DFT results

* ordered Cd0.75Zn0.25S [P-43m], applied [001]–[110] shear of +4.5%: PBEsol (remark: doubtful) mean electronic relative permittivity 6.392
* rocksalt NSc, -3% (001) biaxial strain: r²SCAN energy relative to the unstrained cell 35.65 meV/atom, mean in-plane stress, positive in tension -17.28 GPa
* AgRb5Te3 [P-62m]: r²SCAN calculated smallest direct gap 1.491 eV
* N3NbTiZr [P3m1]: PBEsol volume 11 Å³ per atom
* CaHf2S6W2 [P4/mmm]: revPBE (remark: doubtful: it includes the strain energy of another functional's geometry) energy of formation -0.9 eV per atom
* AlGa3P3Sb [Amm2]: PET-MAD-S 1.6 (machine-learned potential) bulk modulus 69 GPa
* C3Si2Sn [Cm], -0.75% (001) biaxial strain: r²SCAN calculated band gap 1.1 eV
* Ta7W [P2/m]: PBEsol mean distance from the Ta site to its 8 nearest neighbours 2.829 Å